Simulation summary

Task: estimate the GGA-PBE result for barium cadmium sulfide (BaCd2S3) in Cmmm, no. 65.
Answer: DOS near EF (about ±0.2 eV) 0.084 states/eV per atom

Task: estimate the PBE0 result for calcium gallium arsenide (Ca5Ga2As6) in Pbam, no. 55 ((100) in-plane biaxial strain of -1.2%).
Answer: calculated VBM–CBM gap 1.47 eV

Task: estimate the PBE+D3(BJ) result for Ga5InSe4S2 in Cm, no. 8 ((100) in-plane biaxial strain of +1.2%).
Answer: maximum distance from In to its first-shell neighbors 2.638 Å and relative change in the (100) interplanar spacing -1.333 %

Task: estimate the GGA-PBEsol result for MnFePtNi9 intermetallic in Amm2, no. 38 ((001) in-plane biaxial strain of +1.2%).
Answer: cell length a 3.568 Å, lattice parameter b 5.067 Å, c 14.90 Å, mass density 10.28 g/cc, nearest-neighbor distance averaged over all atoms 2.446 Å and smallest first-neighbour distance of platinum 2.521 Å

Task: estimate the rev-vdW-DF2 result for Ti2WMoS8 in P3m1 (+2.4% shear strain between [1-100] and [11-20]).
Answer: nearest-neighbor distance averaged over all atoms 2.413 Å, smallest first-neighbour distance of sulfur 2.406 Å and maximum distance from S to its first-shell neighbors 2.440 Å

Task: estimate the PBEsol+SOC result for RuCuAl in P3m1 (at 9 GPa).
Answer: DOS near EF (about ±0.2 eV) 0.703 states/eV per atom and avg. Fermi velocity vF 2.988 10⁵ m/s

Task: estimate the PET-OMat-S (machine-learned potential) result for Pt3CoAl4 in R3.
Answer: incompressibility 175 GPa

Q: What does PBE+U give for strontium chromium aluminum oxide (Sr3CrAlO6) in R-3c, no. 167?
A: The net spin moment is 0.00 μB/atom.

Task: estimate the GGA-PBE result for Ti5ZrN4O6 in Cm, no. 8 (biaxially strained by +1% in the (001) plane, cell otherwise fixed).
Answer: electron effective mass m* 1.32 m₀

Q: What does GGA-PBEsol give for LiNaI2O6 in Pc, no. 7?
A: The electron effective mass m* is 0.81 m₀.

Task: estimate the GGA-PBEsol result for a sheet of SnZnSSe (remark: without LO-TO splitting).
Answer: highest optical phonon frequency at Γ 323 cm-1

Task: estimate the GGA-PBE result for ordered Ga0.5Al0.5P in P3m1, no. 156.
Answer: directionally averaged hole effective mass (harmonic mean) 0.315 m₀